DFT results

At the r2SCAN level, BaYPd₂As₂ (P3̄m1, #164) shows a shortest Pd–As bond length of 2.50 angstrom, a shortest Y–Pd bond length of 3.10 angstrom and a shortest Ba–As bond length of 3.45 angstrom.
At the r2SCAN level, VMoP₂ (P3̄m1, #164) shows a shortest V–P bond length of 2.38 angstrom and a shortest Mo–P bond length of 2.46 angstrom.
At the r2SCAN level, CaYCu (I4mm, #107) shows a shortest Y–Cu bond length of 2.90 angstrom and a shortest Ca–Cu bond length of 3.15 angstrom.
According to r2SCAN, RbEuZrF₇ (Cmcm, #63) has a shortest Zr–F bond length of 2.03 angstrom, a shortest Eu–F bond length of 2.37 angstrom and a shortest Rb–F bond length of 2.98 angstrom.